DFT results

Fe4MoTi5 (P4/mmm)
functional: r²SCAN
mean atoms-in-molecules (AIM) charge on Ti: 1.26 e
mean atoms-in-molecules (AIM) charge on Mo: -1.05 e
mean atoms-in-molecules (AIM) charge on Fe: -1.32 e